Calculated properties

Calculations on CoNi3GeSi3 [Imm2] with AM05 yield a density of states within about 0.4 eV of the Fermi level of 0.266 states/eV per atom.
With SCAN, we obtain for TiV2TaO8 [Pm] (remark: doubtful: it includes the strain energy of another functional's geometry) an energy of formation of -3.01 eV per atom.
Calculations on a 2D sheet of MoW<sub>3</sub>P<sub>4</sub>Br<sub>4</sub> with PW91 (remark: doubtful) yield an ionization potential of 3.34 eV.
Calculations on Cd<sub>2</sub>SnO<sub>4</sub>(010) [Pbam, orthorhombic] (10.0 Å slab) with DFT (LDA) yield an ionization potential of 6.29 eV.